Computed values

Compound & Space group & Theory & Result \\
\hline
scandium iron antimonide (Sc$_{4}$FeSb) & C2/c, monoclinic & r²SCAN & G-modulus 27.7 GPa; Young's modulus E 72.6 GPa; Poisson's ratio (μ) 0.31; mass per unit volume 4.50 g/cm3; bulk modulus 63.6 GPa; elastic anisotropy index Aᵁ 1.7 \\
scandium tin antimonide (Sc$_{10}$Sn$_{3}$Sb$_{3}$) & P$\bar{6}$2m, hexagonal & r²SCAN & DOS(E$_{F}$) (with SOC) 0.73 per eV per atom \\
intermetallic Mg$_{5}$Ga$_{6}$ & Cmmm, orthorhombic & r²SCAN & elastic tensor component C$_{44}$ 10.1 GPa; elastic tensor component C$_{55}$ 20.4 GPa; elastic tensor component C$_{66}$ 45.0 GPa \\
intermetallic V$_{3}$GaAl & C2/m, monoclinic & r²SCAN & mean atomic volume 14.4 A^3/atom \\